DFT results

Calculations on C on O's site with added H near the interface of amorphous Al2O3 on bixbyite In2O3(001) (0.4 Å into the amorphous Al2O3 from interface 1) with r2SCAN (remark: one site in one model; the defect moves or rebonds away from this site; the passivant doesn't stay bonded at the defect; includes a wider rearrangement of the stack; an unsure charge correction; its depth differs with its charge; not checked against measurements) yield a detachment energy of hydrogen as a free atom, with the charge state staying at +6 of 3.29 eV.
Calculations on an O dangling bond (backed by one Hf) with added H near the interface of amorphous HfO2 on monolayer WS2 (2.0 Å into the amorphous HfO2 from interface 1) with r2SCAN+rVV10 (remark: one site in one model; a lower structure may be missing; not checked against measurements) yield a detachment energy of hydrogen as a free atom, with the charge state staying at 0 of 5.05 eV, a passivation energy relative to a free H atom (positive for binding), EF at the valence-band edge of monolayer WS2 of 5.05 eV, an E_bind (free H atom reference, >0 = bound), EF at midgap of single-layer WS2 of 4.41 eV and a binding energy (positive if bound) relative to a free H atom, Fermi level at the CBM of monolayer WS2 of 3.55 eV.
Calculations on the nitrogen vacancy with an added hydrogen atom near the interface of Al2O3 deposited on GaN(0001) (4.1 Å into the GaN from interface 1, the Ga face, (0001), of GaN against Al2O3) with HSE06 (remark: one site in one model; not checked against measurements) yield a detachment energy of hydrogen as a free atom, with the charge state staying at +1 of 1.36 eV, a detachment energy of hydrogen as a free atom, with the charge state staying at 0 of 2.33 eV and a H binding energy relative to the gas-phase atom (positive when bound, electron chemical potential at the GaN CBM) of 2.14 eV.
Calculations on an N dangling bond back-bonded to two Si with H added, near the interface of Si3N4 with the polar faces of GaN (2.7 Å into the amorphous Si3N4 from interface 1, the Ga face, (0001), of GaN against Si3N4) with r2SCAN (remark: one site in one model; the carrier is trapped on other atoms nearby; a lower structure may be missing; a form with H as a separate proton is probably lower; not checked against measurements) yield a detachment energy of hydrogen as a free atom, with the charge state staying at 0 of 4.71 eV and an energy cost of removing the bound H as a free atom with the Fermi energy at the valence band edge Ev of GaN of 4.71 eV.
With HSE06, we obtain for C_O with an additional H near the a-SiO2/a-InGaZnO4 interface, model 2 (6.6 Å into the amorphous InGaZnO4 from interface 1) (remark: one site in one model; includes a wider rearrangement of the stack; an unsure charge correction; a nearby site is lower; a lower state of another sort isn't counted; its depth differs with its charge; not checked against measurements) a detachment energy of hydrogen as a free atom, with the charge state staying at +3 of 0.65 eV.
With HISS, we obtain for a V_S–H complex near the a-SiO2/1L-MoS2 interface (1.5 Å into the monolayer MoS2 from interface 1) (remark: one site in one model; not checked against measurements) a detachment energy of hydrogen as a free atom, with the charge state staying at +1 of 3.40 eV, a detachment energy of hydrogen as a free atom, with the charge state staying at 0 of 2.87 eV, a passivation energy relative to a free H atom (positive for binding), EF at the valence-band edge of monolayer MoS2 of 3.35 eV and an E_bind (free H atom reference, >0 = bound), EF at midgap of single-layer MoS2 of 2.87 eV.
Calculations on the (V_O + H) complex near the interface of a HfO2/SiO2 stack on a Si(001) substrate (model 2) (1.0 Å into the amorphous SiO2 from interface 1, the upper (001) face of Si against SiO2) with r2SCAN (remark: one site in one model; not checked against measurements) yield a detachment energy of hydrogen as a free atom, with the charge state staying at 0 of 2.30 eV, an E_bind (isolated H atom reference, EF = E_VBM(Si), > 0 if bound) of 2.45 eV, a hydrogen binding energy referenced to the free atom for a Fermi level in the middle of the silicon band gap (positive when bound) of 2.30 eV and a binding energy referenced to a single H atom in vacuum (n-type limit with EF at the Si CBM, positive for exothermic binding) of 2.30 eV.
Calculations on N on O's site with added H near the interface of amorphous Al2O3 on β-Ga2O3(-201) (5.9 Å into the β-Ga2O3 from interface 1) with r2SCAN (remark: one site in one model; its depth differs with its charge; not checked against measurements) yield a detachment energy of hydrogen as a free atom, with the charge state staying at 0 of 4.15 eV, a binding energy (positive if bound) relative to a free H atom (Fermi level at the VBM of β-Ga2O3) of 4.66 eV, a binding energy (positive if bound) relative to a free H atom (Fermi level at mid-gap of β-Ga2O3) of 3.55 eV and a binding energy (positive if bound) relative to a free H atom (Fermi level at the CBM of β-Ga2O3) of 2.04 eV.